At the r²SCAN+U level, BaMnMo2O8 [#148] shows a shortest Mo–O bond length of 1.76 Å, a shortest Mn–O bond length of 2.16 Å and a shortest Ba–O bond length of 3.03 Å.
At the DFT (r2SCAN) level, Y3CoZn [P-1] shows a Co–Co nearest-neighbor distance of 2.22 Å, a Zn–Zn nearest-neighbor distance of 2.57 Å and a shortest Y–Co bond length of 2.77 Å.
According to DFT (r2SCAN), FeCoGa2 [#123] has a shortest Co–Ga bond length of 2.51 Å and a shortest Fe–Ga bond length of 2.51 Å.
According to r²SCAN+rVV10, C12H19Cl2N3OPd [#2] has a shortest H–O bond length of 0.97 Å, a shortest H–C bond length of 1.08 Å, a shortest N–C bond length of 1.15 Å, a shortest Pd–C bond length of 1.95 Å and a shortest Pd–Cl bond length of 2.31 Å.
At the DFT (r2SCAN) level, Ca2RhGa3 [R-3m] shows a shortest Rh–Ga bond length of 2.71 Å and a shortest Ca–Ga bond length of 3.15 Å.
At the DFT (r2SCAN) level, V2CSb [#166] shows a shortest V–C bond length of 2.06 Å and a shortest V–Sb bond length of 2.88 Å.
According to DFT (r2SCAN), Y2NbPt3Ge4 [#115] has a shortest Pt–Ge bond length of 2.45 Å, a shortest Nb–Ge bond length of 2.60 Å and a shortest Y–Pt bond length of 3.20 Å.
At the DFT (r2SCAN) level, Co2Se3 [#163] shows a shortest Co–Se bond length of 2.37 Å.
According to DFT (r2SCAN), Sr4MgIn3 [#166] has a shortest Sr–In bond length of 3.46 Å and a shortest Sr–Mg bond length of 3.56 Å.
According to DFT (r2SCAN), CsAu(NH3) [#15] has a shortest N–H bond length of 1.02 Å, an Au–Au nearest-neighbor distance of 3.02 Å and a shortest Cs–N bond length of 3.24 Å.
At the DFT (r2SCAN) level, Hf2TiSi2 [#127] shows a Si–Si nearest-neighbor distance of 2.43 Å, a shortest Hf–Si bond length of 2.67 Å and a shortest Ti–Si bond length of 2.68 Å.
At the DFT (r2SCAN) level, YCoRuGa2 [I-4m2] shows a shortest Co–Ga bond length of 2.39 Å, a shortest Ru–Ga bond length of 2.39 Å and a shortest Y–Co bond length of 3.19 Å.
According to DFT (r2SCAN), Y2Cu [#12] has a Cu–Cu nearest-neighbor distance of 2.67 Å and a shortest Y–Cu bond length of 2.86 Å.
According to DFT (r2SCAN), Hf2Au2In [#136] has an Au–Au nearest-neighbor distance of 2.76 Å, a shortest Hf–Au bond length of 2.77 Å and a shortest Au–In bond length of 2.98 Å.
According to DFT (r2SCAN), Ba2Pt3Zn5 [Ibam] has a shortest Pt–Zn bond length of 2.56 Å and a shortest Ba–Pt bond length of 3.35 Å.
At the DFT (r2SCAN) level, AuTaF6 [#148] shows a shortest Ta–F bond length of 1.91 Å and a shortest Au–F bond length of 2.49 Å.